[DFT (r2SCAN)] Y8Ge5P [I-4]: interband ε2 (3 eV) = 10, interband ε2 (5 eV) = 8.8
[r2SCAN+rVV10] TlSmS2 (thallium samarium sulfide) [R-3m, rhombohedral]: field gradient Vzz (Tl) = -6.64 ×10²¹ V/m², field gradient's asymmetry (Tl) = 0.00, field gradient Vzz (S) = 1.05 ×10²¹ V/m², field gradient's asymmetry (S) = 0.00, quadrupole coupling size (S) = 1.76 MHz, highest NQR line (S) = 0.882 MHz
[DFT (r2SCAN)] Au-Zn compound Au6Zn [R-3m, rhombohedral]: states at the Fermi level per eV per atom of its element (Au 5d) = 0.083, states at the Fermi level per eV per atom of its element (Zn 3d) = 0.005
[DFT (r2SCAN)] SrAl2O4 (strontium aluminum oxide) [P6_3, hexagonal]: distance to the next valence band = 0.00 eV
[DFT (r2SCAN)] K3Ag4F12 (potassium silver fluoride) [Im-3, cubic]: volume = 16.2 Å³/atom
[DFT (r2SCAN)] MgPd5Se (magnesium palladium selenide) [P4/mmm, tetragonal]: states at the Fermi level = 0.35 per eV per atom
[DFT (r2SCAN)] Pd3Cu2In [Cmmm]: absorption of a small sphere in water (400 to 700 nm) = 21 μm²/μm³, absorption of a small sphere in water (700 to 1350 nm) = 5.4 μm²/μm³
[DFT (r2SCAN)] K3AgCu2F9 (potassium silver copper fluoride) [P-3m1, trigonal]: energy of formation = -2.28 eV/atom
[r2SCAN+rVV10] C10H10Br2Cl4CoN2 [P-1, triclinic]: site moments (Co) = 2.49 μB
[r2SCAN+rVV10] Sr2GeTe4 [P2_1/m, monoclinic]: gap slope with pressure = -77.8 meV/GPa, calculated gap slope with log volume = 2.23 eV, calculated least direct gap slope with log volume = 1.06 eV, hydrostatic bulk modulus = 28.7 GPa
[r2SCAN with spin–orbit coupling] C11H21O2P [P-1, triclinic]: valence spin splitting = 0.00 meV, valence spin splitting coefficient α = 0.00 eV Å, conduction spin splitting = 0.00 meV, conduction spin splitting coefficient α = 0.00 eV Å
[DFT (r2SCAN)] ScMgPtAg [F-43m]: states at Fermi level with spin-orbit coupling = 0.53 per eV per atom